{"formula": "AuAl2", "sg": "Fm-3m", "case": "interstitial S, most stable site, S takes a site of Au and pushes that atom out, S next to 4 Al, host Au displaced off the lattice sites", "xc": "r2SCAN meta-GGA", "net Bader charge of sulfur [e]": -1.77, "sulfur atomic volume V from Bader partitioning [Å3]": 28.1}
{"formula": "bare zinc-blende ZnS(110)", "case": "surface S atom (bonded to Zn, and to Si of the adsorbate; 1.8 Å above the adsorbate-free surface's top heavy atom) beside reacted SiCl4 (split into Cl3Si (on S and Zn) and Cl (on Zn)), coverage 0.82 per nm²", "xc": "r2SCAN on r2SCAN+rVV10 geometries", "remark": "other products may be lower", "Q_Bader of S (ground state) [e]": -1.15, "final-state Bader charge of S, including the core-hole charge [e]": -0.66}
{"formula": "Ge(100)-(2×1), with one SH and one H on each dimer, and every SH on the same side of the row", "case": "surface S atom (bonded to Ge, and to Ti of the adsorbate; 0.2 Å below the adsorbate-free surface's top heavy atom) beside the adsorbed product of the step S-H* + TiCl4 → S-TiCl3* + HCl, coverage 0.78 per nm²", "xc": "r2SCAN on r2SCAN+rVV10 geometries", "remark": "the product may have lower forms", "Q_Bader of S (ground state) [e]": -0.80, "final-state Bader charge of S, including the core-hole charge [e]": -0.53}
{"formula": "Ru₂Al₃", "sg": "I4/mmm", "case": "S bound to the Al vacancy, the lowest of the inequivalent Al sites, S next to 4 Ru and 5 Al", "xc": "r2SCAN meta-GGA", "net Bader charge of sulfur [e]": -0.84, "sulfur atomic volume V from Bader partitioning [Å3]": 14.9}
{"formula": "clean (101)-oriented anatase-type TiO₂ surface", "case": "S atom (bonded to 2 C, and to Ti of the surface) of intact adsorbed thiophene, coverage 0.86 per nm²", "xc": "r2SCAN on r2SCAN+rVV10 geometries", "Q_Bader of S (ground state) [e]": 0.21, "final-state Bader charge of S, including the core-hole charge [e]": 0.01, "ΔN_Bader of the adsorbate (core-hole state minus ground state, overestimates charge transfer)": 0.12}
{"formula": "GaP", "case": "complex formed by N at the P position and S at the P position, charge +1, atom: S with 4 Ga at 2.43 to 2.52 Å, part of the defect", "xc": "r2SCAN meta-GGA", "QTAIM atomic charge of S in the ground state [e]": -0.88}
{"formula": "monoclinic Ga₂O₃", "case": "complex formed by Mg at the Ga position and S at the O position, charge +1, on the Ga site with 6 O at 1.94 to 2.07 Å and the O site with 3 Ga at 1.84 to 1.94 Å, atom: S with 1 O at 1.70 Å, 2 Ga at 2.24 to 2.38 Å and 1 Mg at 2.68 Å, part of the defect", "xc": "r2SCAN meta-GGA", "QTAIM atomic charge of S in the ground state [e]": -0.07}